Computed values

compound & system & functional & remark & net spin on the atom (in its Voronoi cell) [electrons] \\
\hline
c-elemental silicon & pair made of an O interstitial and Pt at a substitutional site, charge -1, spin 1/2, about Cs symmetry, nucleus: Si with 4 Si at 2.32 to 2.37 Å, 3.86 Å from the atom with the most spin, mean of 2 alike & r2SCAN on HSE06 geometries & sensitive to the k-mesh & 0.024 \\